First-principles data

Crystal & Case & Method & Remark & Result \\
\hline
amorphous silicon oxycarbide with 9% C and no H (modelled as Si42C10O64) & reaction Si-C + CH3OH → Si-OCH3 + H-C of one molecule with one Si-C bond, at the bond with the lowest transition state found & PBE0-D3(BJ) on r2SCAN+rVV10 geometries & barely checked against measurements; the glass is a bond-switching model; probably about 0.2 eV too low, to judge by coupled cluster on molecules & barrier to reaction from the molecule's energetically most favourable state beside the bond 0.81 eV \\
InN(11-20) clean surface & reaction Mg(C5H5)2(g) → MgC5H5* + C5H5* (dissociative adsorption; MgC5H5 goes to the N atom and C5H5 to the In atom) at two top atoms that face each other across a trough (bare In and bare N), periodic surface cell, 1.40 nm² & r2SCAN+rVV10 & this method missed its lab check on barriers; a higher saddle may lie on the way; a lower path may exist; the saddle may be that of another motion & activation energy with respect to the adsorbed reactant 1.39 eV; TS energy vs. separated reactants -0.69 eV; activation energy of the reverse reaction starting from an intermediate 0.55 eV \\